compound, system, method, remark, result
HNMe2 adsorbed on bare α-MoO3(010), "intact molecule, surface coverage 0.77 nm^-2", rev-vdW-DF2//r2SCAN+rVV10, "the gap nearly closes, so it's sensitive to the cell and method", E_ad (negative values indicate attraction to the surface) -0.46 eV
RuO2 on C-precovered Ru(0001) (3.9 C/nm²), supercell area of 1.02 nm², optB88-vdW//rev-vdW-DF2, the same calculation in rev-vdW-DF2 missed its lab check on clean surfaces; the search may have missed a lower arrangement of the layer, "adsorption energy, with more negative values meaning stronger binding -4.58 eV; change in adsorbate binding energy from the clean surface (positive = weakened, negative = strengthened) 0.38 eV"
CF2 on a-SiO2 with 4.1 F per nm², "intact molecule, surface coverage 0.69 nm^-2", rev-vdW-DF2//r2SCAN+rVV10, "not checked against measurements; one small patch, and a learned potential made the glass; the surface is metastable, as it has a lower form; at best metastable, as a reacted form is lower in r2SCAN+rVV10", E_ad (negative values indicate attraction to the surface) -0.25 eV
adsorbed InCl3 on amorphous Al2O3 at an OH coverage of 7.2 groups per nm², "intact molecule, surface coverage 0.90 nm^-2", r2SCAN+rVV10, "not checked against measurements; one small patch, and a learned potential made the glass; counts from the monomer, though the vapour can be largely dimers; the surface is metastable, as it has a lower form; a bond of the surface opens", E_ad (negative values indicate attraction to the surface) -2.46 eV
F adatom on Mo(110) precovered with 8.9 C atoms per nm², supercell area of 1.12 nm², rev-vdW-DF2, this method missed its lab check on clean surfaces; the surface itself rearranges; the layer rearranges into a lower form than its reference; the layer has a lower arrangement that the search missed; may include a further rebuilding of the surface, "adsorption energy, with more negative values meaning stronger binding -5.86 eV; change in adsorbate binding energy from the clean surface (positive = weakened, negative = strengthened) -0.68 eV"
"TaCl5 adsorbed on Si(100)-(2×1), with one F on each dimer atom", "coverage 0.85 per nm², intact", rev-vdW-DF2//r2SCAN+rVV10, not checked against measurements, E_ad (negative values indicate attraction to the surface) -0.58 eV
fluorine adatom on the aluminum-terminated Al3Ta(110) surface, -, optB88-vdW//rev-vdW-DF2, the same calculation in rev-vdW-DF2 missed its lab check, "adsorption energy, with more negative values meaning stronger binding -5.59 eV; E_f (vs. HF(g), H2(g)) -1.79 eV"
"CH2 adsorbed on TiN(111), with a full layer of NH in the places of the next N", "coverage 1.08 per nm², intact", rev-vdW-DF2, "not checked against measurements; an idealized termination; at best metastable, as a reacted form is lower in r2SCAN+rVV10", E_ad (negative values indicate attraction to the surface) -2.64 eV
NH3 on fluorinated monoclinic HfO2(001) with F_br at 7.6 nm⁻², "intact molecule, surface coverage 0.95 nm^-2", HSE06-D3//r2SCAN+rVV10, "not checked against measurements; one of several forms of this termination; the surface is metastable, as it has a lower form", E_ad (negative values indicate attraction to the surface) -1.53 eV
H2S adsorbed on a β-Si3N4(0001) surface terminated with 6.0 OH nm⁻² and 6.0 NH nm⁻², "intact molecule, surface coverage 0.67 nm^-2", rev-vdW-DF2//r2SCAN+rVV10, "not checked against measurements; the surface is metastable, as it has a lower form", E_ad (negative values indicate attraction to the surface) -0.30 eV
MeOH adsorbed on bare bixbyite Y2O3(111), "intact molecule, surface coverage 0.52 nm^-2", rev-vdW-DF2//r2SCAN+rVV10, "at best metastable, as a reacted form is lower in r2SCAN+rVV10", E_ad (negative values indicate attraction to the surface) -1.03 eV
cyclo[CH2CH2CH2CH2CHCH]* on Cu(111), -, r2SCAN+rVV10//rev-vdW-DF2, the same calculation in rev-vdW-DF2 missed its lab check, "adsorption energy, with more negative values meaning stronger binding -0.83 eV; E_f (vs. CH4(g), H2(g)) 5.09 eV"
adsorbed HCN on Al/Sc-terminated Al3Sc(111), -, RPBE//rev-vdW-DF2, the same calculation in rev-vdW-DF2 missed its lab check, "adsorption energy, with more negative values meaning stronger binding -0.90 eV; reaction energy to form it from the gases CH4, NH3 and H2 2.31 eV"
SiH3N(C(CH3)(NCH3))(CH3) on Co/Si-terminated CoSi(100), -, r2SCAN+rVV10//rev-vdW-DF2, "the same calculation in rev-vdW-DF2 missed its lab check; some starts fell apart, so it may be short-lived; the slab's lower magnetic state isn't used", "adsorption energy, with more negative values meaning stronger binding -3.07 eV; formation energy (gas-phase reference states: CH4, NH3, SiH4, H2) 1.80 eV"
atomic F adsorbed on Ir(111) precovered with 3.9 CO per nm², 1.03 nm² cell, rev-vdW-DF2, this method missed its lab check on clean surfaces, "adsorption energy, with more negative values meaning stronger binding -3.65 eV; change in adsorbate binding energy from the clean surface (positive = weakened, negative = strengthened) -0.01 eV"
atomic I adsorbed on Si-terminated MnP-type RhSi(011) (axes b < a < c), -, r2SCAN+rVV10//rev-vdW-DF2, the same calculation in rev-vdW-DF2 missed its lab check, "adsorption energy, with more negative values meaning stronger binding -2.59 eV; E_f (vs. HI(g), H2(g)) -1.50 eV"
"NH3 on hydroxyl-covered wurtzite ZnO (10-10) with μ1-OH, bridging OH and H2O densities of 3.0, 3.0 and 3.0 nm⁻², respectively", "intact molecule, surface coverage 0.75 nm^-2", RPA+rSE@PBEsol//r2SCAN+rVV10, not checked against measurements, E_ad (negative values indicate attraction to the surface) -0.48 eV
"aniline adsorbed on hydroxylated anatase TiO2(001), with 4.7 terminal OH per nm²", "intact molecule, surface coverage 0.78 nm^-2", RPA+rSE@PBEsol//r2SCAN+rVV10, not checked against measurements; the real surface's reconstruction is left out, E_ad (negative values indicate attraction to the surface) -1.13 eV
"atomic H adsorbed on hydroxylated bixbyite In2O3(111), with 3.4 bridging OH per nm²", coverage 0.56 per nm², r2SCAN+rVV10, "not checked against measurements; a self-trapped state could be lower; the gap nearly closes, so it's sensitive to the cell and method", E_ad (negative values indicate attraction to the surface) -2.90 eV; ΔE_ads relative to ½ H2(g) -0.56 eV
"acetic acid adsorbed on 4H-SiC(0001), with one H on each top Si atom", "coverage 1.02 per nm², intact", ωB97M-V//r2SCAN+rVV10, not checked against measurements, E_ad (negative values indicate attraction to the surface) -0.27 eV
"EtOH adsorbed on bare cubic TaN(100), distorted", "intact molecule, surface coverage 0.65 nm^-2", r2SCAN+rVV10, "this method missed its lab check; the thin slab distorts; the surface is metastable, as it has a lower form", E_ad (negative values indicate attraction to the surface) -1.28 eV
"HF adsorbed on fluorinated rutile GeO2(110), with 5.6 terminal F and 5.6 bridging F per nm²", "coverage 0.93 per nm², intact", r2SCAN+rVV10, not checked against measurements; depends on the slab's thickness, E_ad (negative values indicate attraction to the surface) -0.35 eV